DFT results

Formula; Symmetry; System; Theory; Result; experiment
Cd₂GaZr; I4/mmm; -; DFT (r2SCAN); "volumetric mass density 7.885 g/cm^3; mean nearest-neighbor separation 2.865 Å; cell length a 4.052 Å; c lattice constant 9.894 Å; mean distance d_avg of the 12 nearest atoms from the Cd site 3.087 Å"; -
AgBr₃Mg; R-3; -; DFT (r2SCAN); "volumetric mass density 4.550 g/cm^3; mean nearest-neighbor separation 2.634 Å; cell length a 6.990 Å; c lattice constant 19.25 Å; mean distance d_avg of the 3 nearest atoms from the Br site 2.669 Å"; -
InN; F-43m; +2.4% biaxial strain in the (001) plane; DFT (r2SCAN); "volumetric mass density 6.739 g/cm^3; mean nearest-neighbor separation 2.178 Å; smallest first-neighbour distance of nitrogen 2.178 Å; longest N bond length in the first coordination shell 2.178 Å; perpendicular strain ε⊥ along the (001) normal -3.381 %"; unstrained InN (cubic, F-43m): density 6.97 g/cm³ (X-ray)
AsNiSe; Pmn2₁; -; DFT (r2SCAN); "volumetric mass density 6.874 g/cm^3; mean nearest-neighbor separation 2.384 Å; cell length a 3.655 Å; unit cell dimension b 4.839 Å; c lattice constant 5.808 Å; mean distance d_avg of the 4 nearest atoms from the As site 2.412 Å"; AsNiSe (jolliffeite, Pa-3): density 7.1 g/cm³